wurtzite AlN (P63mc), Ru on Al's site, charge -1, spin 1, about C3v symmetry, nucleus: N with 3 Al at 1.86 Å and 1 Ru at 2.13 Å, 2.13 Å from the atom with the most spin
functional: DD-PBE0 on HSE06 geometries
remark: the ground state is unsure
¹⁴N isotropic hyperfine coupling constant: -1.63 MHz
¹⁴N anisotropic hyperfine constant b (A∥ = a + 2b): -0.70 MHz
¹⁴N NQCC: 1.73 MHz
net unpaired spin inside the atomic Voronoi polyhedron: 0.010 electrons